Calculated properties

r2SCAN+rVV10 gives tetragonal Cd2AuGaTe4 (space group I-42m) an electrons per atom (filled shells, Au 5d) of 9.8, a band centre from the valence band top (filled shells, Au 5d) of -3.58 eV, an electrons per atom (filled shells, Cd 4d) of 10, a band centre from the valence band top (filled shells, Cd 4d) of -8.83 eV, an electrons per atom (filled shells, Ga 4s) of 1.2 and a band centre from the valence band top (filled shells, Ga 4s) of -7.48 eV.

r²SCAN predicts that trigonal Ca3Al3SbSi2O14 (space group P321) has an electrons per atom (filled shells, Al 3p) of 0.7, a band centre from the valence band top (filled shells, Al 3p) of -3.44 eV, an electrons per atom (filled shells, Sb 5s) of 0.7, a band centre from the valence band top (filled shells, Sb 5s) of -7.49 eV, an electrons per atom (filled shells, Sb 5p) of 1.1 and a band centre from the valence band top (filled shells, Sb 5p) of -4.26 eV.

r2SCAN+rVV10 predicts that K2HgSnTe2Se2 (space group Fmm2) has an electrons per atom (filled shells, Sn 5p) of 2.2, an electrons per atom (filled shells, Te 5s) of 1.8, a band centre from the valence band top (filled shells, Te 5s) of -10.34 eV, an electrons per atom (filled shells, Te 5p) of 4.7, a band centre from the valence band top (filled shells, Te 5p) of -1.57 eV and an electrons per atom (filled shells, Se 4p) of 4.8.

r²SCAN predicts that Sc10Si3As3 (space group P-62m) has an electrons per atom (filled shells, Sc 3d) of 1.9, a band centre from the Fermi level (filled shells, Sc 3d) of -1.88 eV, an electrons per atom (filled shells, Si 3p) of 3.4, a band centre from the Fermi level (filled shells, Si 3p) of -2.51 eV, an electrons per atom (filled shells, As 4s) of 1.6 and a band centre from the Fermi level (filled shells, As 4s) of -11.79 eV.

r²SCAN predicts that tetragonal Hf2FeAu (space group P4/mmm) has an electrons per atom (filled shells, Hf 5d) of 3.1, a band centre from the Fermi level (filled shells, Hf 5d) of -2.49 eV, an electrons per atom (filled shells, Fe 3d) of 6.9, a band centre from the Fermi level (filled shells, Fe 3d) of -1.96 eV, an electrons per atom (filled shells, Au 5d) of 9.5 and a band centre from the Fermi level (filled shells, Au 5d) of -5.47 eV.

r²SCAN predicts that orthorhombic La6Au5Sn (space group Cmmm) has an electrons per atom (filled shells, Sn 5s) of 1.4, a band centre from the Fermi level (filled shells, Sn 5s) of -7.35 eV, an electrons per atom (filled shells, Sn 5p) of 2.9 and a band centre from the Fermi level (filled shells, Sn 5p) of -1.87 eV.

r²SCAN gives monoclinic gadolinium titanate (space group C2/m) an electrons per atom (filled shells, Gd 5d) of 1.1, a band centre from the valence band top (filled shells, Gd 5d) of -2.36 eV, an electrons per atom (filled shells, Gd 4f) of 7.1, a band centre from the valence band top (filled shells, Gd 4f) of -1.89 eV, an electrons per atom (filled shells, Ti 3d) of 2.0 and a band centre from the valence band top (filled shells, Ti 3d) of -2.52 eV.

r2SCAN+rVV10 gives hexagonal lanthanum monosulfide (space group P6_3/mmc) an electrons per atom (filled shells, La 5d) of 2.1, an electrons per atom (filled shells, La 4f) of 0.2, a band centre from the Fermi level (filled shells, La 4f) of -2.83 eV, an electrons per atom (filled shells, S 3p) of 4.5 and a band centre from the Fermi level (filled shells, S 3p) of -4.59 eV.

r²SCAN predicts that monoclinic Y2RhGe (space group P2_1/m) has an electrons per atom (filled shells, Y 4d) of 1.9, a band centre from the Fermi level (filled shells, Y 4d) of -1.92 eV, an electrons per atom (filled shells, Rh 4d) of 8.4, a band centre from the Fermi level (filled shells, Rh 4d) of -2.28 eV, an electrons per atom (filled shells, Ge 4s) of 1.4 and a band centre from the Fermi level (filled shells, Ge 4s) of -8.59 eV.

r²SCAN predicts that pyrochlore yttrium ruthenate has an electrons per atom (filled shells, Y 4d) of 1.1, a band centre from the valence band top (filled shells, Y 4d) of -4.69 eV, an electrons per atom (filled shells, Ru 4d) of 5.9, a band centre from the valence band top (filled shells, Ru 4d) of -3.61 eV, an electrons per atom (filled shells, O 2p) of 4.9 and a band centre from the valence band top (filled shells, O 2p) of -4.30 eV.

r²SCAN predicts that orthorhombic ruthenium tetraboride (space group Pmmn) has an electrons per atom (filled shells, Ru 4d) of 7.0, a band centre from the Fermi level (filled shells, Ru 4d) of -4.25 eV, an electrons per atom (filled shells, B 2p) of 2.3 and a band centre from the Fermi level (filled shells, B 2p) of -6.06 eV.

r2SCAN+rVV10 gives monoclinic C6H8N10 (space group P2_1/c) an electrons per atom (filled shells, C 2p) of 1.9, a band centre from the valence band top (filled shells, C 2p) of -5.91 eV, an electrons per atom (filled shells, H 1s) of 0.5, a band centre from the valence band top (filled shells, H 1s) of -7.26 eV, an electrons per atom (filled shells, N 2p) of 3.9 and a band centre from the valence band top (filled shells, N 2p) of -4.05 eV.